Computed values

Li2PdAl (space group F-43m); LAK (remark: not checked against measurements); Sharvin conductance per unit area through the (001) plane 0.940 ×10¹⁵ S/m²; Sharvin conductance per unit area through the (110) plane 0.893 ×10¹⁵ S/m²; Sharvin conductance per unit area through the (111) plane 0.912 ×10¹⁵ S/m²; ballistic conductance per area, mean over all planes 0.914 ×10¹⁵ S/m²
BaAl2Ge2 (space group Pnma), r2SCAN structure, axes b < a < c; PBEsol; Sharvin conductance per unit area through the (001) plane 0.0382 ×10¹⁵ S/m²; Sharvin conductance per unit area through the (100) plane 0.0527 ×10¹⁵ S/m²; Sharvin conductance per unit area through the (010) plane 0.0804 ×10¹⁵ S/m²; Sharvin conductance per unit area through the (110) plane 0.0792 ×10¹⁵ S/m²; Sharvin conductance per unit area through the (101) plane 0.0474 ×10¹⁵ S/m²; Sharvin conductance per unit area through the (011) plane 0.0769 ×10¹⁵ S/m²
Ta3Be2 (space group P4/mbm), r2SCAN structure; LAK; Sharvin conductance per unit area through the (001) plane 0.983 ×10¹⁵ S/m²; Sharvin conductance per unit area through the (100) plane 0.685 ×10¹⁵ S/m²; Sharvin conductance per unit area through the (110) plane 0.670 ×10¹⁵ S/m²; Sharvin conductance per unit area through the (101) plane 0.933 ×10¹⁵ S/m²; Sharvin conductance per unit area through the (111) plane 0.893 ×10¹⁵ S/m²
6R-CaSi2 (space group R-3m), r2SCAN structure; r²SCAN; Sharvin conductance per unit area through the (0001) plane 0.100 ×10¹⁵ S/m²; Sharvin conductance per unit area through the (10-10) plane 0.180 ×10¹⁵ S/m²; Sharvin conductance per unit area through the (11-20) plane 0.179 ×10¹⁵ S/m²; Sharvin conductance per unit area through the (10-11) plane 0.181 ×10¹⁵ S/m²
C14 ReBe2, r2SCAN-optimized geometry; r²SCAN; Sharvin conductance per unit area through the (0001) plane 0.881 ×10¹⁵ S/m²; Sharvin conductance per unit area through the (10-10) plane 0.706 ×10¹⁵ S/m²; Sharvin conductance per unit area through the (11-20) plane 0.706 ×10¹⁵ S/m²; Sharvin conductance per unit area through the (10-11) plane 0.766 ×10¹⁵ S/m²
YNiC2 (space group Amm2, #38), r2SCAN-optimized geometry with lattice parameters a < b < c; r²SCAN with spin–orbit coupling (remark: the lattice has imaginary phonons at 295 K in one or more functionals); Sharvin conductance per unit area through the (001) plane 0.185 ×10¹⁵ S/m²; Sharvin conductance per unit area through the (100) plane 0.573 ×10¹⁵ S/m²; Sharvin conductance per unit area through the (010) plane 0.277 ×10¹⁵ S/m²; Sharvin conductance per unit area through the (110) plane 0.458 ×10¹⁵ S/m²; Sharvin conductance per unit area through the (101) plane 0.498 ×10¹⁵ S/m²; Sharvin conductance per unit area through the (011) plane 0.246 ×10¹⁵ S/m²
TiBe (space group Pm-3m), r2SCAN structure; HSE06 (remark: it may really have a gap in this method); Sharvin conductance per unit area through the (001) plane 0.235 ×10¹⁵ S/m²; Sharvin conductance per unit area through the (110) plane 0.236 ×10¹⁵ S/m²; Sharvin conductance per unit area through the (111) plane 0.237 ×10¹⁵ S/m²
Zr2Al (space group I4/mcm); r²SCAN with spin–orbit coupling (remark: not checked against measurements); Sharvin conductance per unit area through the (001) plane 0.637 ×10¹⁵ S/m²; Sharvin conductance per unit area through the (100) plane 0.494 ×10¹⁵ S/m²; Sharvin conductance per unit area through the (110) plane 0.499 ×10¹⁵ S/m²; Sharvin conductance per unit area through the (101) plane 0.647 ×10¹⁵ S/m²; Sharvin conductance per unit area through the (111) plane 0.620 ×10¹⁵ S/m²; ballistic conductance per area, mean over all planes 0.581 ×10¹⁵ S/m²
Re3Ge7 (space group Cmcm), r2SCAN structure, axes a < b < c; r²SCAN; Sharvin conductance per unit area through the (001) plane 0.0697 ×10¹⁵ S/m²; Sharvin conductance per unit area through the (100) plane 0.159 ×10¹⁵ S/m²; Sharvin conductance per unit area through the (010) plane 0.0713 ×10¹⁵ S/m²; Sharvin conductance per unit area through the (110) plane 0.150 ×10¹⁵ S/m²; Sharvin conductance per unit area through the (101) plane 0.158 ×10¹⁵ S/m²; Sharvin conductance per unit area through the (011) plane 0.0707 ×10¹⁵ S/m²
LuPdIn (space group P-62m, #189), r2SCAN-optimized geometry; r²SCAN with spin–orbit coupling; Sharvin conductance per unit area through the (0001) plane 0.617 ×10¹⁵ S/m²; Sharvin conductance per unit area through the (10-10) plane 0.335 ×10¹⁵ S/m²; Sharvin conductance per unit area through the (11-20) plane 0.342 ×10¹⁵ S/m²; Sharvin conductance per unit area through the (10-11) plane 0.602 ×10¹⁵ S/m²
Pd7P3 (space group R-3, #148), r2SCAN-optimized geometry; PBEsol; Sharvin conductance per unit area through the (0001) plane 0.331 ×10¹⁵ S/m²; Sharvin conductance per unit area through the (10-10) plane 0.328 ×10¹⁵ S/m²; Sharvin conductance per unit area through the (11-20) plane 0.324 ×10¹⁵ S/m²; Sharvin conductance per unit area through the (10-11) plane 0.332 ×10¹⁵ S/m²
NbNiB2 (space group Pnma), r2SCAN structure, axes b < a < c; r²SCAN with spin–orbit coupling; Sharvin conductance per unit area through the (111) plane 0.339 ×10¹⁵ S/m²
BaHg (space group Pm-3m, #221), r2SCAN-optimized geometry; HSE06; Sharvin conductance per unit area through the (001) plane 0.468 ×10¹⁵ S/m²; Sharvin conductance per unit area through the (110) plane 0.504 ×10¹⁵ S/m²; Sharvin conductance per unit area through the (111) plane 0.528 ×10¹⁵ S/m²
Li2CdGe (space group Fm-3m, #225), r2SCAN-optimized geometry; r²SCAN with spin–orbit coupling (remark: the lattice has imaginary phonons at 295 K in one or more functionals); Sharvin conductance per unit area through the (001) plane 0.563 ×10¹⁵ S/m²; Sharvin conductance per unit area through the (110) plane 0.621 ×10¹⁵ S/m²; Sharvin conductance per unit area through the (111) plane 0.627 ×10¹⁵ S/m²
WC-type niobium mononitride, r2SCAN-optimized geometry; r²SCAN; Sharvin conductance per unit area through the (0001) plane 0.0683 ×10¹⁵ S/m²; Sharvin conductance per unit area through the (10-10) plane 0.0911 ×10¹⁵ S/m²; Sharvin conductance per unit area through the (11-20) plane 0.0913 ×10¹⁵ S/m²; Sharvin conductance per unit area through the (10-11) plane 0.0838 ×10¹⁵ S/m²
Li2Ga (space group Cmcm), r2SCAN structure, axes c < a < b; LAK; Sharvin conductance per unit area through the (001) plane 0.568 ×10¹⁵ S/m²; Sharvin conductance per unit area through the (100) plane 0.467 ×10¹⁵ S/m²; Sharvin conductance per unit area through the (010) plane 0.362 ×10¹⁵ S/m²; Sharvin conductance per unit area through the (110) plane 0.461 ×10¹⁵ S/m²; Sharvin conductance per unit area through the (101) plane 0.508 ×10¹⁵ S/m²; Sharvin conductance per unit area through the (011) plane 0.575 ×10¹⁵ S/m²
alpha-ThSi2-type lanthanum disilicide; r²SCAN with spin–orbit coupling (remark: not checked against measurements); Sharvin conductance per unit area through the (001) plane 0.495 ×10¹⁵ S/m²; Sharvin conductance per unit area through the (100) plane 0.530 ×10¹⁵ S/m²; Sharvin conductance per unit area through the (110) plane 0.537 ×10¹⁵ S/m²; Sharvin conductance per unit area through the (101) plane 0.520 ×10¹⁵ S/m²; Sharvin conductance per unit area through the (111) plane 0.536 ×10¹⁵ S/m²; ballistic conductance per area, mean over all planes 0.521 ×10¹⁵ S/m²
Sr3In11 (space group Immm, #71), r2SCAN-optimized geometry with lattice parameters a < b < c; PBEsol; Sharvin conductance per unit area through the (111) plane 0.372 ×10¹⁵ S/m²
barium monosilicide (BaSi) (space group Cmcm, #63), r²SCAN geometry, c < a < b setting; r²SCAN; Sharvin conductance per unit area through the (111) plane 0.123 ×10¹⁵ S/m²
CaBe2Ge2-type SrPd2Sb2, r2SCAN-optimized geometry; r²SCAN with spin–orbit coupling; Sharvin conductance per unit area through the (001) plane 0.221 ×10¹⁵ S/m²; Sharvin conductance per unit area through the (100) plane 0.436 ×10¹⁵ S/m²; Sharvin conductance per unit area through the (110) plane 0.446 ×10¹⁵ S/m²; Sharvin conductance per unit area through the (101) plane 0.416 ×10¹⁵ S/m²; Sharvin conductance per unit area through the (111) plane 0.432 ×10¹⁵ S/m²
iridium (Ir); HSE06 (remark: not checked against measurements); Sharvin conductance per unit area through the (001) plane 1.93 ×10¹⁵ S/m²; Sharvin conductance per unit area through the (110) plane 1.92 ×10¹⁵ S/m²; Sharvin conductance per unit area through the (111) plane 1.79 ×10¹⁵ S/m²; ballistic conductance per area, mean over all planes 1.92 ×10¹⁵ S/m²
full-Heusler LiRhGa2; RPBE (remark: not checked against measurements); Sharvin conductance per unit area through the (001) plane 0.948 ×10¹⁵ S/m²; Sharvin conductance per unit area through the (110) plane 0.901 ×10¹⁵ S/m²; Sharvin conductance per unit area through the (111) plane 0.931 ×10¹⁵ S/m²; ballistic conductance per area, mean over all planes 0.925 ×10¹⁵ S/m²
Ca2Pd3Ge (space group R-3m, #166); PBEsol (remark: not checked against measurements); Sharvin conductance per unit area through the (0001) plane 0.511 ×10¹⁵ S/m²; Sharvin conductance per unit area through the (10-10) plane 0.321 ×10¹⁵ S/m²; Sharvin conductance per unit area through the (11-20) plane 0.324 ×10¹⁵ S/m²; Sharvin conductance per unit area through the (10-11) plane 0.345 ×10¹⁵ S/m²; ballistic conductance per area, mean over all planes 0.397 ×10¹⁵ S/m²
hafnium dodecaboride (HfB12) (space group Fm-3m, #225), r2SCAN-optimized geometry; HSE06; Sharvin conductance per unit area through the (001) plane 0.509 ×10¹⁵ S/m²; Sharvin conductance per unit area through the (110) plane 0.582 ×10¹⁵ S/m²; Sharvin conductance per unit area through the (111) plane 0.602 ×10¹⁵ S/m²
CaZn2 (space group P6_3/mmc, #194), r2SCAN-optimized geometry; r²SCAN; Sharvin conductance per unit area through the (0001) plane 0.469 ×10¹⁵ S/m²; Sharvin conductance per unit area through the (10-10) plane 0.467 ×10¹⁵ S/m²; Sharvin conductance per unit area through the (11-20) plane 0.492 ×10¹⁵ S/m²; Sharvin conductance per unit area through the (10-11) plane 0.505 ×10¹⁵ S/m²
rutile niobium dioxide, r2SCAN-optimized geometry; PBEsol (remark: the lattice has imaginary phonons at 295 K in one or more functionals); Sharvin conductance per unit area through the (001) plane 0.973 ×10¹⁵ S/m²; Sharvin conductance per unit area through the (100) plane 0.504 ×10¹⁵ S/m²; Sharvin conductance per unit area through the (110) plane 0.466 ×10¹⁵ S/m²; Sharvin conductance per unit area through the (101) plane 0.900 ×10¹⁵ S/m²; Sharvin conductance per unit area through the (111) plane 0.847 ×10¹⁵ S/m²
LuAgSn (space group P6_3mc, #186), r2SCAN-optimized geometry; r²SCAN with spin–orbit coupling; Sharvin conductance per unit area through the (0001) plane 0.0827 ×10¹⁵ S/m²; Sharvin conductance per unit area through the (10-10) plane 0.134 ×10¹⁵ S/m²; Sharvin conductance per unit area through the (11-20) plane 0.138 ×10¹⁵ S/m²; Sharvin conductance per unit area through the (10-11) plane 0.126 ×10¹⁵ S/m²
RhSn2 (space group Cmce, #64), crystal structure from r²SCAN, cell edges b, c, a in order of increasing length; LAK; Sharvin conductance per unit area through the (001) plane 0.414 ×10¹⁵ S/m²; Sharvin conductance per unit area through the (100) plane 0.147 ×10¹⁵ S/m²; Sharvin conductance per unit area through the (010) plane 0.412 ×10¹⁵ S/m²; Sharvin conductance per unit area through the (110) plane 0.375 ×10¹⁵ S/m²; Sharvin conductance per unit area through the (101) plane 0.377 ×10¹⁵ S/m²; Sharvin conductance per unit area through the (011) plane 0.381 ×10¹⁵ S/m²
cubic zirconium mononitride; r²SCAN (remark: not checked against measurements); Sharvin conductance per unit area through the (001) plane 1.06 ×10¹⁵ S/m²; Sharvin conductance per unit area through the (110) plane 1.14 ×10¹⁵ S/m²; Sharvin conductance per unit area through the (111) plane 1.17 ×10¹⁵ S/m²; ballistic conductance per area, mean over all planes 1.12 ×10¹⁵ S/m²
NbPtGe (space group Pnma, #62), crystal structure from r2SCAN, cell edges b, a, c in order of increasing length; HSE06; Sharvin conductance per unit area through the (111) plane 0.338 ×10¹⁵ S/m²
Pd2In3 (space group P-3m1, #164); r²SCAN with spin–orbit coupling (remark: not checked against measurements); Sharvin conductance per unit area through the (0001) plane 0.418 ×10¹⁵ S/m²; Sharvin conductance per unit area through the (10-10) plane 0.538 ×10¹⁵ S/m²; Sharvin conductance per unit area through the (11-20) plane 0.524 ×10¹⁵ S/m²; Sharvin conductance per unit area through the (10-11) plane 0.515 ×10¹⁵ S/m²; ballistic conductance per area, mean over all planes 0.505 ×10¹⁵ S/m²
YCuP2 (space group P4/nmm, #129), r2SCAN-optimized geometry; LAK; Sharvin conductance per unit area through the (001) plane 0.0847 ×10¹⁵ S/m²; Sharvin conductance per unit area through the (100) plane 0.517 ×10¹⁵ S/m²; Sharvin conductance per unit area through the (110) plane 0.445 ×10¹⁵ S/m²; Sharvin conductance per unit area through the (101) plane 0.484 ×10¹⁵ S/m²; Sharvin conductance per unit area through the (111) plane 0.430 ×10¹⁵ S/m²